Calculated properties

compound  space group  functional  result
Mn5NiBr12  No. 12  r2SCAN+U+rVV10 shifted to the HSE06 gap  threshold energy for direct absorption of 1 per micrometer 3.44 eV; computed absorption onset relative to the band gap 0.20 eV; threshold energy for direct absorption of 10 per micrometer 5.32 eV; coefficient of direct absorption for 589 nm light 0.00 per μm; ideal solar cell efficiency for a 0.5 μm thick absorber with direct absorption only 1.4 %
KC4N3 (potassium tricyanomethanide)  No. 2  r2SCAN shifted to the HSE06 gap  n(589 nm) at 24° from the a axis 1.40; n at 589 nm along the indicatrix axis 37° from the crystallographic c axis 1.77; n (λ = 589 nm, E at 12° to b) 1.80
Pd4CuAg4  I4/mmm  r2SCAN meta-GGA  ΔHf 0.0 eV atom⁻¹
TlScF4  C2/c  r2SCAN meta-GGA  hole effective mass mh* at 4° from [001] 1.1 mₑ; effective mass of holes in the b direction 3.2 mₑ; effective hole mass along a direction tilted 4° from the normal to the b–c plane 7.8 mₑ
GeVTe3  No. 2  r2SCAN+rVV10  germanium 4s occupation number per atom 1.4; centre of gravity of the occupied Ge 4s states with respect to the Fermi energy -9.25 eV; germanium 4p occupation number per atom 2.5; vanadium 3d occupation number per atom 3.7; centre of gravity of the occupied V 3d states with respect to the Fermi energy -1.47 eV; tellurium 5s occupation number per atom 1.8
Sn3In3Mg  No. 148  r2SCAN meta-GGA  total DOS at the Fermi energy calculated with SOC 0.48 per eV per atom
Ga3Pd2Ca  No. 191  r2SCAN meta-GGA  palladium 4d occupation number per atom 9.3; centre of gravity of the occupied Pd 4d states with respect to the Fermi energy -3.77 eV; gallium 4s occupation number per atom 1.1; centre of gravity of the occupied Ga 4s states with respect to the Fermi energy -7.08 eV; gallium 4p occupation number per atom 2.3; centre of gravity of the occupied Ga 4p states with respect to the Fermi energy -3.46 eV
Sc4O5  No. 87  r2SCAN meta-GGA  plasma frequency 4.22 eV; rms band velocity at the Fermi level 4.92 ×10⁵ m/s; ρ0λ product 14.2 ×10⁻¹⁶ Ω m²; lowest plasma frequency ωp 3.59 eV; highest plasma frequency ωp in any direction 5.26 eV; electrical resistivity times electron mean free path (ρ·λ) for transport along the best axis 9.55 ×10⁻¹⁶ Ω m²